| crystal | symmetry | case | lab value | method | remark | result |
|---|---|---|---|---|---|---|
| SrLa6ThZr6N14 | R-3 | - | - | r2SCAN meta-GGA | - | formation energy -1.66 eV/atom |
| Na3B4C32 | #10 | - | - | r2SCAN meta-GGA | - | volume 11.6 Å³/atom |
| Ni2CuZn | P4/mmm | - | - | r2SCAN meta-GGA | - | volume 11.3 Å³/atom |
| HfFeAl | #74 | - | - | r2SCAN meta-GGA | - | magnetic moment 0.47 μB/atom |
| BaSc2Os | #129 | - | - | r2SCAN meta-GGA | - | magnetic moment 0.00 μB/atom |
| LiAlSi2N4 | #7 | - | - | r2SCAN meta-GGA | - | formation energy -1.40 eV/atom |
| Na3Sr2TaO6 | Fddd | (103) surface | - | r2SCAN meta-GGA | on (103), nearest to O and Sr | energy of H2's fragments side by side in r2SCAN -0.56 eV |
| Cu2MgSiSe4 | #121 | - | - | r2SCAN+rVV10 | - | formation energy -0.63 eV/atom |
| Cs2RbAl3Si3 | #193 | - | - | r2SCAN meta-GGA | - | formation energy -0.07 eV/atom |
| Pt8CuAg13Au2 | #8 | - | - | r2SCAN meta-GGA | - | formation energy 0.00 eV/atom |
| Fe3Ni4Zn | #123 | - | - | r2SCAN meta-GGA | - | volume 11.4 Å³/atom |
| InAl3N4 | Pmn21 | - | - | r2SCAN meta-GGA | - | electronic permittivity by r2SCAN 4.81 |
| TlBi7Ga15IrO36 | #1 | - | - | r2SCANh | - | formation energy -1.75 eV/atom |
| K2AgP | #63 | - | - | HSE06 hybrid DFT | - | computed least direct gap 1.94 eV; computed band gap with spin-orbit coupling 1.83 eV |
| Be3TaN3 | #194 | (10-10) facet | - | r2SCAN meta-GGA | - | work function 3.63 eV |
| InAlSb2 | #122 | - | - | HSE06 hybrid DFT | - | computed band gap 1.26 eV |
| Ca3MgCdO5 | #156 | - | - | r2SCAN meta-GGA | - | magnetic moment 0.00 μB/atom |
| Tl3Sb | P63/m | no spin | - | r2SCAN+rVV10 | - | density 9.93 g/cm³; cohesive energy 2.50 eV/atom; states at Fermi level 0.12 per eV per atom |
| SrCa3Mn8O16 | Pmn21 | - | - | a search for hops corrected in HSE06 (with a learned potential, which alone relaxed some or all structures) | - | migration barrier for Ca by vacancies along the easiest path, by HSE06 0.97 eV |
| Mg2CoNiIr2 | #63 | - | - | r2SCAN meta-GGA | - | formation energy -0.25 eV/atom |
| Y2S3 | #167 | - | - | r2SCAN meta-GGA | - | bulk modulus 76 GPa |
| KTcO3 | #65 | (010) facet | - | r2SCAN meta-GGA | - | adsorption energy of whole H2 in r2SCAN -0.11 eV |
| SiC | P63 | - | SiC (α, hexagonal, P63mc): hole mass = 1 m_e | a calculation of effective masses (r2SCAN on HSE06's structure, without spin-orbit coupling) | - | distance from the electrons' edge to the other spin's 0.00 eV; electrons' distance to the next band at their edge 1.24 eV; holes' least distance to the next band, among the states near their edge 0.21 eV; hole mass in the lightest direction 0.32 mₑ; hole mass in the heaviest direction 1.47 mₑ; distance from the holes' edge to the other spin's 0.00 eV |
| AgZn2GaTe4 | #121 | - | - | r2SCAN+rVV10 | - | magnetic moment 0.00 μB/atom |
| CsCl-type RbI | Pm-3m | - | RbI (Fm-3m): shear modulus = 5 GPa, Young's modulus = 13 GPa (polycrystal, 298 K) | r2SCAN+rVV10 | - | shear modulus 9 GPa; Young's modulus 23 GPa |
| ZrFeSn | #216 | - | - | r2SCAN meta-GGA | - | largest atomic moment 2.23 μB; magnetisation 0.35 T; size of the spin polarisation at Fermi level 8 %; lead of parallel spins over the best other order 18 meV per magnetic atom |
| Ti8Ru13Ge7 | #2 | - | - | r2SCAN meta-GGA | - | shear modulus 114 GPa; Young's modulus 295 GPa |
| Ti17S18 | #5 | - | - | r2SCAN meta-GGA | - | bulk modulus 135 GPa |
| Cs2Ga2O(BO3)2 | #150 | - | - | r2SCAN meta-GGA | - | magnetic moment 0.00 μB/atom |
| ZnRe2N4 | #194 | - | - | HSE06 hybrid DFT | - | computed band gap 0.85 eV |
| Fe7Ga3 | #12 | - | - | r2SCAN meta-GGA | - | density 8.06 g/cm³; energy above competing phases 18 meV/atom; cohesive energy 4.22 eV/atom; states at Fermi level 0.42 per eV per atom |
| Ru2GeSi | #225 | - | - | r2SCAN meta-GGA | - | volume 13.0 Å³/atom |